Simulation summary

Within optB88-vdW, CoIn₂O₄ (space group Fd-3m) is found to have a maximum site-projected spin moment of 2.614 μ_B.
P incorporated on the Ge sublattice in La₂GeI₂ (space group R-3m) (substitution level 1/7) was studied in DD-RSH-CAM, where its maximum site-projected spin moment equals 0.037 μ_B.
Within HSE12s, MnAsSe₂S₂ (space group P-1) is found to have a maximum site-projected spin moment of 3.794 μ_B.
Within mBEEF, a (11-20)-oriented surface of KCrS₂ (space group P-3m1) (t_film = 7.2 Å) is found to have a maximum site-projected spin moment of 3.168 μ_B.
Cs₂FeH₄ (space group I4/mmm) was studied in LDA, where its maximum site-projected spin moment equals 1.993 μ_B.
A (0001)-oriented surface of Fe₄Co₃ (space group R-3m) (t_film = 17.0 Å) was studied in HSEsol, where its maximum site-projected spin moment equals 3.414 μ_B.
Within LDA+U, Ru incorporated on the Ge sublattice in post-perovskite MgGeO₃ (space group Cmcm) (substitution level 1/6) (remark: doubtful: differences from other cells or methods may come from unequal k-meshes, smearings or other settings) is found to have a maximum site-projected spin moment of 1.320 μ_B.
Within r2SCAN, a (001)-oriented surface of wolframite-type FeMoO₄ (t_film = 4.9 Å) is found to have a maximum site-projected spin moment of 3.352 μ_B.
Within PBEsol, CuNb₂O₆ (space group P-1) (remark: not the ground state) is found to have a maximum site-projected spin moment of 0.606 μ_B.
A (100)-oriented surface of BaTiNiAs₂ (space group I-4m2) (t_film = 10.0 Å) was studied in r2SCAN+rVV10, where its maximum site-projected spin moment equals 0.618 μ_B.
Within GAM, Cr2Si2O7 (space group C2/m) (remark: not the ground state) is found to have a maximum site-projected spin moment of 3.003 μ_B.
A (110)-oriented surface of Rb₂Co₂NiS₄ (space group Fmmm) (t_film = 9.8 Å) was studied in vdW-DF2, where its maximum site-projected spin moment equals 1.605 μ_B.
Mg2VI6 (space group C2/m) was studied in HSE12, where its maximum site-projected spin moment equals 2.824 μ_B.
A (10-11)-oriented surface of SrMn₂F₆ (space group P-31m) (t_film = 7.0 Å) was studied in PBEsol (remark: doubtful: the result may have an error that comes from the set-up or the analysis), where its maximum site-projected spin moment equals 4.278 μ_B.
Within TASK, AlVO₃ (space group C2/m) is found to have a maximum site-projected spin moment of 2.021 μ_B.
Within r2SCAN, a 2D slab of V₂CdCl₆ (space group C2/m) (number of layers: 1) (remark: not the ground state) is found to have a maximum site-projected spin moment of 2.624 μ_B.